DFT results

Formula; System; Theory; Remark; Result
complex of one oxygen vacancy and 2 hydrogen atoms near the a-HfO2/a-SiO2 interface; within non-crystalline HfO2, 5.5 Å from interface no. 1; HSE06 hybrid DFT; "one site in one model; not checked against measurements"; "total energy gain from adding 2 free H atoms, charge state +1 throughout 4.46 eV; total energy gain from adding 2 free H atoms, charge state 0 throughout 6.34 eV; energy released on binding 2 free H atoms, for E_F = E_CBM of amorphous HfO2 6.34 eV"
complex of one oxygen vacancy and 2 hydrogen atoms near the interface of HfSiO4 on Si(001); 0.4 Å into amorphous HfSiO4 from interface 1, the upper Si(001) face against HfSiO4; HSE06 hybrid DFT; "one site in one model; the passivant doesn't stay bonded at the defect; not checked against measurements"; "total energy gain from adding 2 free H atoms, charge state 0 throughout 4.42 eV; energy gained on binding 2 isolated hydrogen atoms, Fermi level at mid-gap of Si 4.42 eV; E_b relative to 2 isolated H atoms (E_b > 0 if bound), E_F at the conduction band minimum of Si 4.42 eV"
complex of one oxygen vacancy and 2 hydrogen atoms near the interface of orthorhombic-phase Hf0.5Zr0.5O2(100) on amorphous SiO2; at a depth of 1.8 Å in orthorhombic Hf0.5Zr0.5O2, measured from interface 1; HSE06 hybrid DFT; "one site in one model; the defect moves or rebonds away from this site; the passivant doesn't stay bonded at the defect; not checked against measurements"; "binding energy (positive if bound) relative to 2 free H atoms (Fermi level at the VBM of orthorhombic Hf0.5Zr0.5O2) 10.27 eV; binding energy (positive if bound) relative to 2 free H atoms (Fermi level at mid-gap of orthorhombic Hf0.5Zr0.5O2) 4.70 eV"
complex of one indium vacancy and 2 hydrogen atoms near the a-HfO2/a-In2O3 interface; within non-crystalline In2O3, 3.0 Å from interface no. 1; r2SCAN meta-GGA; "one site in one model; includes a wider rearrangement of the stack; a broken-symmetry spin state; not checked against measurements"; total energy gain from adding 2 free H atoms, charge state +2 throughout 8.50 eV